Stillinger-Weber (force field) predicts that Hg7SeSTe5 (Cm) has a bulk modulus of 46 GPa.
DFT (PBE) predicts that GaBP2 (R3m, rhombohedral) has a bulk modulus of 103 GPa.
DFT (PBEsol) gives KRb2Au3Sb2 (R-3m, rhombohedral) a bulk modulus of 20 GPa.
PET-OMat-S (machine-learned potential) gives ThGeSe (I4/mmm) a bulk modulus of 87 GPa.
EAM (force field) gives L12 Pd3Au (Pm-3m) a bulk modulus of 182 GPa.
SevenNet-l3i5 (machine-learned potential) gives Hf2VRe3 (P63/mmc, hexagonal) a bulk modulus of 231 GPa.
PET-OMat-S (machine-learned potential) predicts that In2Ga3AlP6 (Pm, monoclinic) has a bulk modulus of 70 GPa.
PET-OMAD-S (machine-learned potential) predicts that Sc2Ta2Al3GaSi4 (C2) has a bulk modulus of 122 GPa.
PET-MAD-S 1.6 (machine-learned potential) predicts that ordered In0.5Ga0.5Sb0.25P0.75 (R3m, rhombohedral) has a bulk modulus of 61 GPa.
SevenNet-0 (machine-learned potential) gives AgAuCu3Al5 (Cm, monoclinic) a bulk modulus of 110 GPa.
PBE+D3(BJ) gives ordered W0.5Mo0.5O2 (Cm, monoclinic) a bulk modulus of 105 GPa.
SevenNet-l3i5+D3(BJ) (machine-learned potential) gives ordered InSe0.5S0.5 (R3m, rhombohedral) a bulk modulus of 32 GPa.
EAM (force field) gives Ag3W (Fm-3m, cubic) a bulk modulus of 142 GPa.
DFT (PBE) gives CuAu-ordered InGaSb2 (P-4m2) a bulk modulus of 40 GPa.
PET-OMat-S (machine-learned potential) gives TaNbP2 (Imm2) a bulk modulus of 197 GPa.
DFT-LDA predicts that HfZr2N3 (P-3m1, trigonal) has a bulk modulus of 290 GPa.